Simulation summary

ωB97X-D3(BJ) run on product complex of the gas-phase protolysis Mo(N(CH3)2)4 + CH3CH(CH3)OH → Mo(CH3CH(CH3)O)(N(CH3)2)3 + HN(CH3)2, spin singlet finished: r_Mo–N (bond cleaved in the reaction) = 2.53 Å, Mo–N Mayer BO (bond cleaved in the reaction) = 0.23, r_H–O (bond cleaved in the reaction) = 2.14 Å, H–O Mayer BO (bond cleaved in the reaction) = 0.00, d(Mo–O) for the bond formed by the reaction = 1.95 Å, Mayer bond index of the Mo-O bond that the reaction creates = 0.81